With PBE+D3(BJ), we obtain for a sheet of Ge2CO2 (space group I-4m2) (1 layer) a cleaving energy of 0.4 J/m^2.
Calculations on W2VTiN2 (space group No. 44) with PET-OMAD-S (machine-learned potential) (remark: without LO-TO splitting) yield a highest optical phonon frequency at Γ of 675 cm^-1.
With PBE0@PBE, we obtain for the (11-20) surface plane of HgZnSSe (space group No. 160) (4.1 Å thick film) a calculated direct band gap of 3.387 eV.
Calculations on the (100) surface of RuNi2Si6 (space group I4/mmm) (5.8 Å film) with PET-OMat-S (machine-learned potential) yield a γ_surf of 1.3 J/m^2.